Simulation summary

At the HSE06-D3(BJ)//r²SCAN+rVV10 with a ωB97M-V cluster correction level, the reaction Si-H* + Ti(OMe)4 → Si-Ti(OMe)3* + MeOH (ligand exchange on a hydrogen-ended surface) on Si(100)-(2×1), with one H on each dimer atom (1.18 nm² cell) (remark: not checked against measurements) shows an E_act (adsorbed reactants → TS) of 1.35 eV, a ΔE‡ relative to separated reactants of 0.74 eV, a reverse barrier height measured from the adsorbed product state of 0.88 eV and an overall kinetic barrier (largest E_later − E_earlier over all pairs of states, counting desorption) of 1.35 eV.

According to HSE06, a pair made of a substitutional Mn impurity at the Ga site and a vacant N site in GaN (charge -1, spin 2, about C1 symmetry, nucleus: Mn with 3 N at 2.10 to 2.14 Å, part of the defect and with the most spin) (remark: transition-metal guests' couplings missed their lab check; may be spin-contaminated; the orbital term is left out, and may be large) has a lowest-magnitude ⁵⁵Mn principal HFCC Aii of -96.0 MHz, a ⁵⁵Mn principal hyperfine coupling constant of intermediate magnitude of -120 MHz, a ⁵⁵Mn principal hyperfine coupling constant (largest in magnitude) of -132 MHz and a contact hyperfine coupling of manganese-55 arising from core spin polarization of -265 MHz.

At the r2SCAN level, an In atom (bonded to 6 O; 2.98 Å from the defect) at interstitial H (charge -1; as a hydroxyl; nearest metals Zn at 2.3 Å, Zn at 2.5 Å, In at 2.6 Å, In at 2.6 Å and In at 2.8 Å) in amorphous In-Zn mixed oxide with a molar In-to-Zn ratio of 1:2 (remark: such values missed their lab check, which had only other elements; a learned potential made the glass; it may ionize in a larger cell; metals trap two of the electrons, and in HSE06 such forms are almost never as stable as charge +1; includes a lasting rearrangement of the glass) shows a C_Q(¹¹⁵In) of -87 MHz and a quadrupolar asymmetry of 0.14.

According to r2SCAN, a Zn atom (bonded to 4 O; 3.58 Å from the defect) at interstitial H (charge -1; as H on metal; nearest metals Zn at 1.6 Å, Zn at 1.8 Å, Ga at 2.8 Å, Zn at 2.9 Å and Zn at 2.9 Å) in amorphous Ga-Zn mixed oxide with a molar Ga-to-Zn ratio of 1:1 (remark: not checked against measurements; a learned potential made the glass; usually not the lowest form at this charge; without the cell's charged background, about 0.2 eV higher per unit of positive charge; with the core hole its sign may differ) has a ΔEB(Zn 1s, initial state) with respect to the pristine-film Zn average of 0.08 eV and an initial-state Zn 1s core-level binding energy shift relative to the same atom in the defect-free structure of -0.03 eV.

According to HISS + one-dimensional multiphonon theory with HSE06 coupling, a substitutional Ag impurity at the Mg site in MgO (spin magnetic moments of 1 and 2 μB in charge states +2 and +1, respectively) (remark: the carrier changes its orbital on the way; other routes probably dominate; depends on where the coupling is taken; such values missed their lab check badly, and real capture can be far faster) has a direct non-radiative multiphonon capture cross-section for holes at 300 K, defect initially in charge state +1 of 4.1e-22 cm².

According to r²SCAN+rVV10, the band of the bend of OH bonded to Si (mixed with the rock of CH3 bonded to N; antisymmetric N-C stretch of CH3 bonded to N; the higher in wavenumber of 2 such; one mode per cell) at the reacting site after the step O-SiMe3* + ZrCp(NMe2)3 → O-Zr(C5H5)(NMe2)2* + SiMe3(NMe2) (earlier: SiMe3(NMe2) binds at O-H and loses NMe2 as HNMe2) on α-cristobalite SiO2(101) with 4.9 single silanols per nm² (1.6 nm² cell) (remark: the product may have lower forms) has a relative contribution of the named vibration to the band of 52 %.

At the optB88-vdW//rev-vdW-DF2 level, SiH3CH3 adsorbed on Ni-terminated δ-Ni2Si(100) (axes b < a < c) precovered with 22.9 Ni per nm² (periodic surface cell of 1.05 square nanometres) (remark: the same calculation in rev-vdW-DF2 missed its lab check on clean surfaces; an adsorbed state may be short-lived; it may split as it lands) shows a chemisorption or physisorption energy (negative if bound) of -1.68 eV and a change in adsorption energy relative to the clean surface (positive = weaker binding) of -0.02 eV.

At the PBEsol level, the band of the bend of CH bonded to two C and O (2 modes per cell) at the reacting site after the step AlMe2(OiPr) → AlMe(OiPr)* + Me* on bare ruthenium (0001) substrate (slab model with a cell area of 1.0 nm²) (remark: such values missed their lab check in r2SCAN+rVV10; the product may have lower forms) shows an intensity-weighted centroid of the harmonic frequencies of 1278 cm-1.

At the HSE06 level, Cr on B's site in BN (F-43m) (charge -2, spin 5/2, about Td symmetry, nucleus: Cr with 4 N at 1.88 Å, part of the defect and with the most spin) (remark: not checked against measurements) shows a nuclear quadrupole coupling e²qQ/h of ⁵³Cr of 0.00 MHz.

At the r2SCAN level, an extra Ni atom in borophosphosilicate glass with 3 B and 2 P per 14 Si (charge state 0, averaged over the lowest-energy site in each cell) (remark: the glass is a bond-switching model) shows a Bader charge of Ni of 0.80 e and a net magnetic moment (spin) of 1 μB.

At the HSE06 level, a pair made of a substitutional Ta impurity at the Hf site and a substitutional Zr impurity at the Hf site in o-HfO2 (#29) (charge -1, spin 1, about C1 symmetry, nucleus: O with 1 Hf at 2.01 Å, 1 Zr at 2.08 Å and 1 Ta at 2.16 Å, 2.16 Å from the atom with the most spin) (remark: the electron may be partly the host's own) shows a ¹⁷O principal hyperfine coupling constant (smallest in magnitude) of -0.90 MHz, a ¹⁷O principal hyperfine coupling constant (middle by magnitude) of 0.99 MHz, a largest-magnitude principal value of the ¹⁷O hyperfine tensor of 4.32 MHz and an A_iso^core(¹⁷O) of 0.41 MHz.

According to r²SCAN+rVV10, initially bare monoclinic WO3(001), after adsorbing 1.8 HCl per nm² (1.08 nm² cell) has a q_Cl from Bader charge analysis, averaged over added Cl with 1 W in the first coordination shell of -0.50 e and a r(Cl-W), average bond length for added Cl atoms bonded to 1 W of 2.329 Å.

At the HSE06 level, Hf in an interstitial position in α-Al2O3 (#167) (at the global minimum of its migration energy profile) (remark: not checked against measurements) shows a relaxation volume in charge state +2 with the Fermi level at the valence band maximum of 28.5 Å³ and a relaxation volume of the defect with charge +2, electron chemical potential at the CBM of 44.9 Å³.

At the r²SCAN with half a core hole level, an O atom (neighbours Ga at 1.81 Å (which has 4 O), Zn at 2.03 Å (4 O), In at 2.07 Å (5 O)) in a-In–Ga–Zn–O with cation ratio In:Ga:Zn = 2:1:3 (defect-free, melt-quenched sample 7, broadened by 1 eV, energy scale aligned to the experimental peak of ZnO) (remark: not checked against measurements; a learned potential made the glass) shows a σ_peak (O K-edge absorption, 1st of 2 peaks) of 1.09 Mb and an O K-edge XAS peak cross-section (peak 2 of 2) of 0.95 Mb.

At the r2SCAN level, a suspended (111)-oriented film, 3.04 nm in thickness, of ZrN (#225) (23-layer slab, Zr-terminated on both sides) (remark: magnetic here, unlike the bulk, perhaps spuriously) shows a relaxed d_1,2 (top layer = 1) of 1.288 Å, a relaxed d_2,3 (top layer = 1) of 1.276 Å and a relaxed d_3,4 (top layer = 1) of 1.351 Å.

At the r2SCAN level, an O atom (bonded to 1 Ga and 3 Zn; 3.22 Å from the defect) at interstitial H (charge -1; as a hydroxyl; nearest metals Zn at 2.3 Å, Zn at 2.5 Å, Zn at 2.5 Å, Zn at 2.6 Å and Ga at 2.9 Å) in amorphous In-Ga-Zn oxide (In:Ga:Zn = 1:1:4) (remark: not checked against measurements; a learned potential made the glass; it may ionize in a larger cell; metals trap two of the electrons, and in HSE06 such forms are almost never as stable as charge +1; includes a lasting rearrangement of the glass; without the cell's charged background, about 0.2 eV higher per unit of positive charge; with the core hole its sign may differ) shows a ΔEB(O 1s, initial state) with respect to the pristine-film O average of -0.16 eV and an initial-state O 1s core-level binding energy shift relative to the same atom in the defect-free structure of -0.14 eV.

At the G0W0@ωB97X-D3(BJ)//ωB97X-D3(BJ) level, gaseous [Al(NMe2)3]2 (name: tris(dimethylamido)aluminium dimer) (remark: not checked against measurements) shows a binding energy of occupied level 26 counted down from the HOMO, degenerate levels counted once of 21.0 eV, a binding energy of occupied level 27 counted down from the HOMO, degenerate levels counted once of 22.3 eV, a binding energy of occupied level 28 counted down from the HOMO, degenerate levels counted once of 23.0 eV, a binding energy of occupied level 29 counted down from the HOMO, degenerate levels counted once of 26.7 eV and a binding energy of occupied level 30 counted down from the HOMO, degenerate levels counted once of 27.9 eV.

According to rev-vdW-DF2, a single Sb adatom on monolayer WS2 (remark: the same calculation in r2SCAN+rVV10 missed its lab check on barriers; a closer site of lower spin may have been missed) has a ΔE_hop, easy direction of 0.018 eV.

At the PBEsol ΔSCF on HSE06 geometries level, a Hf atom (bonded to 8 O at 2.10 to 2.42 Å; 4.6 Å from the defect's centre; 2.0 Å into the amorphous HfO2 from the interface) at interstitial O (charge +2; 5.4 Å into the amorphous HfO2 from the interface) in a stack of a-HfO2/a-SiO2 stack (remark: atoms' shifts narrowly missed their lab check; one small model of the interface; includes a wider rearrangement of the stack; the frozen core made Hf's shifts 21% too large in test molecules) shows an EB − ⟨EB⟩ for Hf 4f (average taken inside the amorphous HfO2 without the defect) of 0.39 eV, an initial-state contribution to the Hf 4f core-level shift relative to the mean line position inside defect-free amorphous HfO2 of 0.42 eV and a final-state contribution to the Hf 4f core-level shift relative to the mean line inside defect-free amorphous HfO2 of -0.03 eV.

At the r²SCAN+rVV10 level, a short-circuited metal-insulator-metal stack (metal: Mo(110), insulator: wurtzite Al0.67Sc0.33N(0001)) (8 cation planes thick, ordered alloy with zigzag chains of the rarer cation, bcc Mo strained to fit the film, abrupt single-domain model, with Sc in place of all the outermost cations at its top interface, polarized away from the top interface, planes counted from the interface that the polarization points away from) (remark: not checked against measurements) shows an average cation Bader charge in cation layer 7 of 2.22 e and an average cation Bader charge in cation layer 8 of 2.01 e.

At the PBEsol level, Ru substituting for Mo at the coincidence interface of tetragonal MoSi2(110) with Ti-terminated TiN(111) (one solute atom per 0.71 nm², matched at 4:9 surface cells, rotated by 0.1°, TiN strained by 0.9% and 0.6%) (remark: the same calculation in r2SCAN missed its lab check; an idealized interface, with no sites tried inside the TiN; the conductor would break within itself first) shows a Rice-Wang change in work of separation per solute atom, solute on the TiN fracture surface (negative if embrittling) of 2.32 eV.

According to B3LYP-D4/C-PCM, the intermediate in the aqueous oxidation of the Si-H bond of Si-H at a corner of a ten-atom cage cut from silicon and capped with H, as on a (111) face (a cluster model of silicon) by H2O2 with NH3 (3 further explicit waters, etchant at 1 mol/L, its parts already together, multistep oxidation; at this point: adduct) has a length of the Si–H bond to the leaving group of 1.499 Å, a silicon–oxygen distance in the new bond of 1.985 Å and an angle θ between the newly formed bond and the bond to the leaving group (LG) of 86 deg.

At the r2SCAN level, an In atom (bonded to 6 O; 3.92 Å from the defect) at an O vacancy holding two H (charge 0; as two H on metals; the missing O was bonded to 4 Zn; nearest metals Zn at 1.9 Å, Zn at 1.9 Å, Zn at 1.9 Å, Zn at 2.2 Å and Ga at 3.5 Å) in a-In–Ga–Zn–O with cation ratio In:Ga:Zn = 5:1:6 (remark: such values missed their lab check, which had only other elements; a learned potential made the glass; the sign means little, as η is near 1) shows a C_Q(¹¹⁵In) of 146 MHz and a quadrupolar asymmetry of 0.93.

According to r2SCAN, (Mg, Zr)-codoped w-AlN with Mg on 16.7% and Zr on 16.7% of cation sites ((0001) film, in-plane biaxial strain +1%, a single quasi-random Al32Mg8Zr8N48 configuration) (remark: the same calculation in HSE06 missed its lab check) has a computed band gap Eg (counting any defect levels) of 2.29 eV.

At the r²SCAN+rVV10 level, Hf0.5Zr0.5O2 in the tetragonal P42/nmc phase with 6.25% aluminum and 6.25% tantalum substitution on the cation sublattice (εxx = εyy = 0% referred to the polar phase's (001) plane, this phase's own lowest-energy orientation, one SQS realization, Hf14Zr14Al2Ta2O64) (remark: this method missed its lab check; the tetragonal cell is distorted, and is tetragonal only on average) shows a tr(ε^S)/3 (static, relative) of 34.6, a static εzz at fixed strain, z along the film normal and the fourfold axis normal to z of 42.2, a smallest principal component of the clamped static dielectric tensor of 18.8, an intermediate principal value of the clamped static dielectric tensor of 38.4 and an ε_max^S (static, largest principal value) of 46.5.

According to r²SCAN with half a core hole, an O atom (neighbours Ga at 1.86 Å (which has 4 O), Zn at 2.01 Å (4 O), Zn at 2.06 Å (4 O), Zn at 2.15 Å (4 O); 2.42 Å from the defect) at an O vacancy (charge +2; the missing O was bonded to 2 Ga and 1 Zn; nearest metals Zn at 1.9 Å, Ga at 2.5 Å, Ga at 2.8 Å, Ga at 2.8 Å and Ga at 3.2 Å) in amorphous Ga-Zn mixed oxide with a molar Ga-to-Zn ratio of 2:1 (remark: such values missed their lab check; a learned potential made the glass) has an O K-edge XAS onset shift vs. the same atom in the defect-free structure of 0.03 eV and a defect-induced shift of the same atom's O K-edge absorption centroid of -0.46 eV.

At the optB88-vdW//rev-vdW-DF2 level, adsorbed CH3Br on Si–Ti-terminated C54-TiSi2(131) (lattice constants ordered a < b < c) (remark: the same calculation in rev-vdW-DF2 missed its lab check) shows a chemisorption or physisorption energy (negative if bound) of -1.03 eV and a ΔEf (vs. CH4(g), HBr(g), H2(g)) of -0.30 eV.

According to r²SCAN+rVV10, a surface W atom (bonded to 10 W, and to Cl and Si of the adsorbate; 0.1 Å above the adsorbate-free surface's top heavy atom; one of 2 alike) beside the adsorbed product of the step SiCl4 → SiCl3* + Cl* on bare W(110) slab (coverage = 0.88/nm2) (remark: the product may have lower forms) has a shortest W–W bond length of 2.69 Å, a max. W-W bond distance of 3.22 Å, a distance from surface W to the bonded Cl atom of the adsorbate of 2.62 Å and a distance from surface W to the bonded Si atom of the adsorbate of 3.04 Å.

At the rev-vdW-DF2 level, atomic P on the Rh(111) surface (1.8 P atoms/nm², most stable site) (remark: this method missed its lab check on pure metals) shows a reaction energy ΔE of PH3(g) → P(ads) + 3/2 H2(g) (ΔE < 0 exothermic) of -2.30 eV.

According to HSE06, wurtzite ZnS containing 25 at.% calcium relative to total cations (unstressed single-domain crystal, disorder represented by a single Zn36Ca12S48 quasirandom cell) (remark: not checked against measurements) has an effective d33,f of a film clamped by its substrate, along c of 12.05 pm/V.

According to HSE06, C_Si near the SiO2/4H-SiC polar-face interfaces (model 3) (in 4H-SiC, 1.6 Å from C-face SiO2/4H-SiC(000-1) interface 2, site coordinated by 4 C) (remark: one site in one model; a metastable level; this method missed its lab check; includes rebonding) has a vertical charge transition level (charge +2 to +1) above the valence-band maximum of 4H-SiC of 0.99 eV, a structural relaxation energy after vertical charging, q = +2 to q = +1 of 0.84 eV and a mass-weighted distortion ΔQ (+2/+1) of 3.8 amu^½ Å.

At the DD-PBE0 on HSE06 geometries level, B on Si's site next to O on N's site in Si2N2O (Cmc21) (charge -1, spin 1/2, about C1 symmetry, nucleus: O with 2 Si at 1.60 to 1.64 Å, 2.92 Å from the atom with the most spin) (remark: this charge is never the stable one) shows an isotropic part of the ¹⁷O hyperfine tensor of -51.8 MHz, a ¹⁷O anisotropic HFCC A_aniso (A∥ = A_iso + 2A_aniso) of -8.30 MHz, a ¹⁷O quadrupolar coupling constant CQ of -5.19 MHz and a spin density integrated over the atom's Voronoi cell of 0.073 electrons.